DFT results

r2SCAN gives ZnMgSrSi2 in No. 119 a d_NN(Si–Si) of 2.41 Å, a minimum magnesium–silicon bond distance d_min of 2.64 Å, a minimum zinc–silicon bond distance d_min of 2.64 Å and a minimum strontium–silicon bond distance d_min of 3.33 Å.
r2SCAN gives Zr5In2C3 in R-3m a minimum zirconium–carbon bond distance d_min of 2.26 Å and a minimum zirconium–indium bond distance d_min of 3.17 Å.
r2SCAN predicts that Ni16Ta6Si7 G phase has a minimum nickel–silicon bond distance d_min of 2.25 Å and a minimum tantalum–nickel bond distance d_min of 2.67 Å.
r2SCAN predicts that Hf2TaAg in P4/mmm has a minimum hafnium–tantalum bond distance d_min of 2.98 Å and a minimum hafnium–silver bond distance d_min of 3.01 Å.
r2SCAN predicts that Cd2Au10Ca5 in No. 64 has a minimum gold–cadmium bond distance d_min of 2.85 Å, a d_NN(Au–Au) of 2.86 Å and a minimum calcium–gold bond distance d_min of 2.95 Å.
r2SCAN+U predicts that NaAgCuF6 in P42nm has a minimum copper–fluorine bond distance d_min of 1.87 Å, a minimum silver–fluorine bond distance d_min of 2.09 Å and a minimum sodium–fluorine bond distance d_min of 2.18 Å.
r2SCAN gives GaV2Ge2 in No. 64 a minimum vanadium–germanium bond distance d_min of 2.45 Å and a minimum vanadium–gallium bond distance d_min of 2.58 Å.
r2SCAN+U predicts that UCe2LaO8 in No. 47 has a minimum uranium–oxygen bond distance d_min of 2.19 Å, a minimum cerium–oxygen bond distance d_min of 2.30 Å and a minimum lanthanum–oxygen bond distance d_min of 2.46 Å.
r2SCAN+U predicts that Cs2Pu3O14Se2 in No. 2 has a minimum selenium–oxygen bond distance d_min of 1.69 Å, a minimum plutonium–oxygen bond distance d_min of 1.76 Å and a minimum cesium–oxygen bond distance d_min of 3.02 Å.
r2SCAN gives Al3RuZr in No. 221 a minimum ruthenium–aluminum bond distance d_min of 2.60 Å, a d_NN(Al–Al) of 2.66 Å and a minimum zirconium–aluminum bond distance d_min of 2.87 Å.
r2SCAN+rVV10 predicts that Sn5Se4S in No. 139 has a minimum tin–sulfur bond distance d_min of 2.89 Å and a minimum tin–selenium bond distance d_min of 2.95 Å.
r2SCAN predicts that Rh4Ca2SbAs3 in No. 115 has a minimum rhodium–arsenic bond distance d_min of 2.40 Å, a minimum rhodium–antimony bond distance d_min of 2.57 Å and a minimum calcium–arsenic bond distance d_min of 3.21 Å.